First-principles data

With r²SCAN, we obtain for Nb2Co2Zn (P4/mbm) a nearest-neighbour Nb–Co distance of 2.46 Å and a nearest-neighbour Co–Zn distance of 2.71 Å. Calculations on Sn-119 Mossbauer data on Hf6FeSn2 (P-62m) with r²SCAN yield a Sn Mössbauer isomer shift with respect to CaSnO3 or SnO2 of 1.67 mm/s, a Sn quadrupole splitting of -1.33 mm/s, an electric field gradient Vzz at Sn of 16.1 ×10²¹ V/m² and an asymmetry parameter η of the Sn EFG tensor of 0.00. With r2SCAN+rVV10, we obtain for La2SnTe (R-3m) a mean atomic volume of 35.0 Å^3/atom. Calculations on PbHfGe2O7 (C2) with r2SCAN shifted to the HSE06 gap yield a n (λ = 589 nm, E at 9° to c) of 1.95, an index of refraction along b at a wavelength of 589 nm of 2.00 and a refractive index at 589 nm nearly normal to the bc plane of 2.02. With r²SCAN, we obtain for YbIn3 (Pm-3m) a G of 33.2 GPa, a modulus of elasticity in tension of 82.1 GPa, a lateral contraction ratio ν of 0.24, a volumetric mass density of 8.80 g/cc, a bulk modulus under hydrostatic loading of 51.8 GPa and a universal anisotropy index A^U of 0.10. Calculations on Fr3CoO3 (P21/m) with r2SCAN+U+rVV10 yield a mean Fr Bader volume of 38.0 Å^3, a mean Co Bader volume of 14.2 Å^3 and a mean O Bader volume of 18.4 Å^3. With r2SCAN shifted to the HSE06 gap, we obtain for Sr2EuV2O8 (R-3m) a calculated onset–gap separation (E_onset − E_gap) of 0.00 eV, an optical absorption edge at 10 μm⁻¹ (direct transitions only) of 1.79 eV, an α at 589 nm (direct transitions only) of 23 per μm and a photovoltaic efficiency limit of a 0.5 μm film from direct optical transitions of 22.1 %. With r2SCAN shifted to the HSE06 gap, we obtain for AgB4O6F (C2) an optical absorption edge at 1 μm⁻¹ (direct transitions only) of 6.22 eV, a calculated onset–gap separation (E_onset − E_gap) of 0.72 eV, an optical absorption edge at 10 μm⁻¹ (direct transitions only) of 8.19 eV, an α at 589 nm (direct transitions only) of 0.00 per μm and a photovoltaic efficiency limit of a 0.5 μm film from direct optical transitions of 0.0 %. With r2SCAN+rVV10, we obtain for K2PrErSe4 (P2/m) an electron effective mass of 0.55 m_0. With r²SCAN, we obtain for double perovskite LiLa2ReO6 a Pugh ratio (K/G) of 2.08, a longitudinal speed of sound of 4.81 km s⁻¹, a transverse sound velocity of 2.61 km s⁻¹, a mean sound speed of 2.91 km s⁻¹, a Debye temperature of 373 K and a glass limit of κ_lat of 1.0 W/(m·K). With r²SCAN, we obtain for La2Sn3 (P4/mbm) a CIELAB lightness of 77, a CIE 1976 a* coordinate of 2, a CIE 1976 b* coordinate of 0.00 and a C* value in CIELAB color space of 2. With r²SCAN, we obtain for CdZn2F6 (C2/m) an energy separation between the two highest valence bands of 0.05 eV. Calculations on CsBrF2 (Pnma) with r²SCAN yield a ΔE_hull of 10 meV per atom, an atomization energy per atom of 2.83 eV/atom and a volumetric mass density of 3.82 g/cc. With r²SCAN, we obtain for La2NiSi (R3m) an average interband dielectric loss factor ε″ over the 800–2500 nm band of 26. With HSE, we obtain for Ba7Sn3N2 (Cmmm) a calculated band gap Eg of 0.00 eV. Calculations on La2Mo2Ge2C (C2/m) with r²SCAN yield a compression modulus of 109 GPa.